With SevenNet-0 (machine-learned potential), we obtain for Mg3V2O8(0001) surface (R-3m) (13.7 Å thick film) a surface energy γ of 1.5 J/m2.

Calculations on the (100) surface of Sr2Pt2In (C2/c) (14.9 Å film) with r2SCAN yield a surface energy γ of 0.9 J/m2.

With MACE-MPA-0 (machine-learned potential), we obtain for the (0001) surface of VSn2 (P6222) (9.7 Å film) a surface energy γ of 0.6 J/m2.

Calculations on HfAu2Zn(110) surface (Fm-3m) (6.9 Å thick film) with PET-OMat-S (machine-learned potential) yield a surface energy γ of 1.2 J/m2.

With r2SCAN, we obtain for the (110) surface of MnAlSi (I4mm) (4.2 Å film) a surface energy γ of 1.5 J/m2.

With r2SCAN, we obtain for SrZnO2(100) surface (Pnma) (11.6 Å thick film) (remark: doubtful: the cells may differ in a second way, such as a distortion that only some of them made, so their differences needn't come from the stated change) a surface energy γ of 1.3 J/m2.

Calculations on the (100) surface of La2Cu2O5 (Pbam) (8.1 Å film) with SevenNet-l3i5 (machine-learned potential) yield a surface energy γ of 1.3 J/m2.

Calculations on TaCu2Al(110) surface (P4/mmm) (8.1 Å thick film) with HSE06 (remark: doubtful: it includes the strain energy of another functional's geometry) yield a surface energy γ of 1.9 J/m2.

With HSE06, we obtain for NiAgZn4(100) surface (C2/m) (8.6 Å thick film) (remark: doubtful: it includes the strain energy of another functional's geometry) a surface energy γ of 0.9 J/m2.

With r2SCAN, we obtain for Fe3N2(001) surface (Pnma) (5.5 Å thick film) a surface energy γ of 1.8 J/m2.

Calculations on the (110) surface of YScCu (I4mm) (7.0 Å film) with r2SCAN+D3(BJ)-ATM yield a surface energy γ of 1.3 J/m2.

With PET-OMAD-S (machine-learned potential), we obtain for FeCu2Al4(101) surface (I4/mmm) (11.5 Å thick film) a surface energy γ of 1.6 J/m2.

Calculations on CoPt(11-20) surface (R3m) (4.0 Å thick film) with r2SCAN yield a surface energy γ of 2.1 J/m2.

With r2SCAN, we obtain for BaLaFeO4(100) surface (I4mm) (7.5 Å thick film) a surface energy γ of 0.9 J/m2.

With HSE06, we obtain for CoNiCu(110) surface (P4mm) (6.9 Å thick film) (remark: doubtful: it includes the strain energy of another functional's geometry) a surface energy γ of 1.4 J/m2.

Calculations on the (100) surface of V2Sn (I4/mmm) (8.1 Å film) with LDA (remark: doubtful: it includes the strain energy of another functional's geometry) yield a surface energy γ of 2.2 J/m2.

Calculations on ZnMoN2(11-20) surface (P6_3/mmc) (4.3 Å thick film) with HISS (remark: doubtful: it includes the strain energy of another functional's geometry) yield a surface energy γ of 2.7 J/m2.

With HSE12s, we obtain for ordered Sr0.5Ca0.5NbO3(100) surface (I-42m) (5.6 Å thick film) (remark: doubtful: it includes the strain energy of another functional's geometry) a surface energy γ of 1.3 J/m2.

Calculations on the (100) surface of In4AlP4Sb (I-4m2) (6.3 Å film) with r2SCAN (remark: doubtful: it includes the strain energy of another functional's geometry) yield a surface energy γ of 0.7 J/m2.

With HSE06, we obtain for Sc2Zr3N4(10-10) surface (P-3m1) (8.3 Å thick film) (remark: doubtful: it includes the strain energy of another functional's geometry) a surface energy γ of 2.6 J/m2.

Calculations on Zr2Ta2Rh(110) surface (I4/mmm) (9.4 Å thick film) with r2SCAN+D3(BJ)+SOC yield a surface energy γ of 2.5 J/m2.

With HSE06, we obtain for BaYCo4P4(101) surface (P4/mmm) (3.5 Å thick film) (remark: doubtful: it includes the strain energy of another functional's geometry) a surface energy γ of 1.0 J/m2.

With PET-MAD-S 1.6 (machine-learned potential), we obtain for the (11-20) surface of SrPtSb (P-6m2) (9.0 Å film) a surface energy γ of 0.9 J/m2.

With PBEsol, we obtain for GaAl2PSb2(010) surface (Cm) (10.5 Å thick film) a surface energy γ of 0.7 J/m2.